Computed values

With LAK, we obtain for the barium magnesium silicide BaMg<sub>4</sub>Si<sub>3</sub> (P4/mmm) (at the r2SCAN equilibrium geometry) (remark: its Fermi surface is small, so slight doping could change this greatly) a ballistic conductance per unit area across the (001) plane of 0.0252 ×10¹⁵ S/m², a ballistic conductance per unit area across the (100) plane of 0.0351 ×10¹⁵ S/m², a ballistic conductance per unit area across the (110) plane of 0.0380 ×10¹⁵ S/m², a ballistic conductance per unit area across the (101) plane of 0.0352 ×10¹⁵ S/m² and a ballistic conductance per unit area across the (111) plane of 0.0369 ×10¹⁵ S/m². Calculations on Pd<sub>2</sub>Al intermetallic (Pnma) (at the r2SCAN equilibrium geometry, lattice constants ordered b < a < c) with DFT (PBEsol) yield a ballistic conductance per unit area across the (001) plane of 0.632 ×10¹⁵ S/m², a ballistic conductance per unit area across the (100) plane of 0.442 ×10¹⁵ S/m², a ballistic conductance per unit area across the (010) plane of 0.597 ×10¹⁵ S/m², a ballistic conductance per unit area across the (110) plane of 0.550 ×10¹⁵ S/m², a ballistic conductance per unit area across the (101) plane of 0.504 ×10¹⁵ S/m² and a ballistic conductance per unit area across the (011) plane of 0.639 ×10¹⁵ S/m². Calculations on θ-CuGa<sub>2</sub> (at the r2SCAN equilibrium geometry) with hybrid DFT (HSE06) yield a ballistic conductance per unit area across the (001) plane of 0.604 ×10¹⁵ S/m², a ballistic conductance per unit area across the (100) plane of 0.780 ×10¹⁵ S/m², a ballistic conductance per unit area across the (110) plane of 0.812 ×10¹⁵ S/m², a ballistic conductance per unit area across the (101) plane of 0.751 ×10¹⁵ S/m² and a ballistic conductance per unit area across the (111) plane of 0.803 ×10¹⁵ S/m². With DFT (r2SCAN), we obtain for LuNiAl2 (Cmcm) (r2SCAN structure, axes a < c < b) a ballistic conductance per unit area across the (001) plane of 0.331 ×10¹⁵ S/m², a ballistic conductance per unit area across the (100) plane of 0.552 ×10¹⁵ S/m², a ballistic conductance per unit area across the (010) plane of 0.374 ×10¹⁵ S/m², a ballistic conductance per unit area across the (110) plane of 0.546 ×10¹⁵ S/m², a ballistic conductance per unit area across the (101) plane of 0.505 ×10¹⁵ S/m² and a ballistic conductance per unit area across the (011) plane of 0.385 ×10¹⁵ S/m². With hybrid DFT (HSE06), we obtain for hexagonal Laves phase MoBe<sub>2</sub> (at the r2SCAN equilibrium geometry) a ballistic conductance per unit area across the (0001) plane of 0.539 ×10¹⁵ S/m², a ballistic conductance per unit area across the (10-10) plane of 0.403 ×10¹⁵ S/m², a ballistic conductance per unit area across the (11-20) plane of 0.415 ×10¹⁵ S/m² and a ballistic conductance per unit area across the (10-11) plane of 0.443 ×10¹⁵ S/m². Calculations on the tin niobium sulfide SnNbS<sub>2</sub> (P6<sub>3</sub>/mmc) (at the r2SCAN equilibrium geometry) with r2SCAN + SOC yield a ballistic conductance per unit area across the (0001) plane of 0.0947 ×10¹⁵ S/m², a ballistic conductance per unit area across the (10-10) plane of 0.377 ×10¹⁵ S/m², a ballistic conductance per unit area across the (11-20) plane of 0.359 ×10¹⁵ S/m² and a ballistic conductance per unit area across the (10-11) plane of 0.376 ×10¹⁵ S/m². Calculations on HfPtAl (P-62c) (r2SCAN structure) with DFT (PBEsol) yield a ballistic conductance per unit area across the (0001) plane of 0.410 ×10¹⁵ S/m², a ballistic conductance per unit area across the (10-10) plane of 0.171 ×10¹⁵ S/m², a ballistic conductance per unit area across the (11-20) plane of 0.175 ×10¹⁵ S/m² and a ballistic conductance per unit area across the (10-11) plane of 0.301 ×10¹⁵ S/m². Calculations on ZrCuGeAs (P4/nmm) (at the r2SCAN equilibrium geometry) with DFT (PBEsol) yield a ballistic conductance per unit area across the (001) plane of 0.120 ×10¹⁵ S/m², a ballistic conductance per unit area across the (100) plane of 0.258 ×10¹⁵ S/m², a ballistic conductance per unit area across the (110) plane of 0.220 ×10¹⁵ S/m², a ballistic conductance per unit area across the (101) plane of 0.245 ×10¹⁵ S/m² and a ballistic conductance per unit area across the (111) plane of 0.216 ×10¹⁵ S/m².